DFT results

With r2SCAN, we obtain for substitutional Cl on the O site in amorphous In-Zn-O (In:Zn = 1:3) (at an O site originally bonded to Zn at 2.02 Å, In at 2.11 Å, In at 2.11 Å, In at 2.45 Å) (remark: a learned potential made the glass; not checked against measurements; one site in one model) a Fermi level, counted upwards from the conduction band minimum, at which the ion takes two electrons and parts into a neutral O vacancy and a distant ion (charge +1) of 0.88 eV.
Calculations on F_O in amorphous In-Ga-Zn-O (In:Ga:Zn = 2:1:2) (at an O site originally bonded to Zn at 1.97 Å, In at 2.04 Å, In at 2.09 Å) with HSE06 (relaxed in HSE06) (remark: a learned potential made the glass; not checked against measurements; one site in one model) yield a Fermi level, counted upwards from the conduction band minimum, at which the ion takes two electrons and parts into a neutral O vacancy and a distant ion (charge +1) of 0.88 eV.
Calculations on Cl_O in amorphous In-Ga-Zn-O (In:Ga:Zn = 3:1:1) (at an O site originally bonded to Zn at 2.00 Å, Zn at 2.06 Å, In at 2.12 Å, In at 2.21 Å) with HISS (remark: a learned potential made the glass; not checked against measurements; one site in one model) yield a Fermi level, counted upwards from the conduction band minimum, at which the ion takes two electrons and parts into a neutral O vacancy and a distant ion (charge +1) of 0.40 eV.
Calculations on a substitutional fluorine impurity (F_O) in amorphous InGaZnO4 prepared by melt quenching at 3 K/ps (at an O site originally bonded to Ga at 1.84 Å, Ga at 1.86 Å, In at 2.20 Å) with DD-PBE0 (remark: a learned potential made the glass; not checked against measurements; one site in one model) yield a Fermi level, counted upwards from the conduction band minimum, at which the ion takes two electrons and parts into a neutral O vacancy and a distant ion (charge +1) of 0.07 eV.